| Compound | Case | Method | Remark | Lower bound of the common logarithm of the H-terminated Si to SiO₂ uptake-rate ratio at T = 150 °C | Lower bound of the common logarithm of the H-terminated Si to SiO₂ uptake-rate ratio at T = 250 °C | Upper bound of log₁₀ of the uptake rate on hydrogen-terminated silicon relative to SiO₂ at 150 °C | Upper bound of log₁₀ of the uptake rate on hydrogen-terminated silicon relative to SiO₂ at 250 °C |
|---|---|---|---|---|---|---|---|
| (2×1)-reconstructed Si(100) with each dimer atom capped by a single H compared with amorphous SiO₂ bearing 4.1 OH/nm² | initial uptake of HfCl4 after the inhibitor acetic acid (100 Pa; a layer with a one-molecule gap in each cell wherever it stays), at 10 Pa precursor | transition-state theory on ωB97M-V//r²SCAN+rVV10 (no better than guessing on published processes) | r2SCAN+rVV10 missed its lab check on sticking probabilities; first steps on ideal surfaces, not a film's selectivity; one patch of a glass that a learned potential made; the limits are for a further step that takes 1 s or no time; the slab has a lower form; this approach missed its lab check on selectivity; uptake on SiO2 may be too low | -20.3 | -17.1 | -13.4 | -11.5 |